DFT results

When Ag2GeS3 in P212121 is calculated with r2SCAN+rVV10, the ρ is 5.01 g/cm^3, the energy relative to competing phases is 40 meV per atom and the cohesive energy of the solid is 3.51 eV atom⁻¹. As measured, Ag2GeS3 (orthorhombic, Cmc21) has a density of 4.82 g/cm³ (experimental).

We ran r²SCAN on the (1 1 1) face of A15 Zr<sub>3</sub>Au and found that its surface energy per unit area is 1.86 J/m².